Calculated properties

| compound | space group | system | functional | result |
|---|---|---|---|---|
| InAl3P4 | P-43m, No. 215 | Re replacing Al, ordered phase of the alloy | HSE | nearest-neighbour Re–P distance, charge state +2 2.30 Å; displacement of Re from the lattice site in charge state +2 0.02 Å; nearest-neighbour Re–P distance, charge state +1 2.31 Å; displacement of Re from the lattice site in charge state +1 0.01 Å; nearest-neighbour Re–P distance, charge state 0 2.31 Å; displacement of Re from the lattice site in charge state 0 0.01 Å |
| zinc-blende AlP | F-43m, No. 216 | Re replacing Al | HSE | nearest-neighbour Re–P distance, charge state -1 2.31 Å; displacement of Re from the lattice site in charge state -1 0.09 Å |